With MACE-MPA-0 (machine-learned potential), we obtain for Zr4FeRu3Co16 intermetallic (space group No. 215) an E_f of -0.15 eV/atom.
With PBEsol, we obtain for the Bi_Sb defect in hafnium iridium antimonide Hf6IrSb2 (space group No. 157) (1 in every 6 substituted) a D(E) averaged from about 0.4 eV below to about 0.4 eV above EF of 0.626 states/eV per atom.
Calculations on the (11-20) surface of Ba6IrPt intermetallic (space group No. 148) (11.4 Å slab) with HSE06 yield a calculated energy gap of 0.00 eV.
With rev-vdW-DF2, we obtain for a (001) slab of WMoIrAg intermetallic (thickness: approx. 10 Å, indexing: ordered cell) a WF of 4.48 eV.